cubic Co₂FeAl in No. 225
functional: rMS-RPBEl
net magnetization: 1.25 Bohr magnetons per atom
measured: saturation moment per atom 1.38 μB (at 4.2 or 5 K)

monoclinic Fe₂Pt₃Co in No. 12
functional: DFT-LDA
net magnetization: 1.47 Bohr magnetons per atom

rhombohedral NiGaF₆ in No. 148
functional: SCAN+rVV10
remark: doubtful: a missing or small moment may come from starting with too little spin, or none
net magnetization: 0.12 Bohr magnetons per atom

tetragonal MnGaGe in No. 129
functional: DFT (PBEsol)
net magnetization: 0.57 Bohr magnetons per atom
measured: saturation moment per atom 0.553 μB (Cu2Sb type)

CrNiF6 in R-3
functional: HSE06 hybrid DFT
net magnetization: 0.00 Bohr magnetons per atom

Ru3Mo3N4 in P4mm, on the lattice of Nb3Mo3N4
functional: DFT (PBEsol)
net magnetization: 0.14 Bohr magnetons per atom

tetragonal CaFe₂S₄ in No. 87
functional: HSE06 hybrid DFT
net magnetization: 0.00 Bohr magnetons per atom

orthorhombic CuGeO3 in Pmma, -1.5% uniaxial strain along [010]
functional: r2SCAN+D3(BJ)
remark: not the ground state
net magnetization: 0.20 Bohr magnetons per atom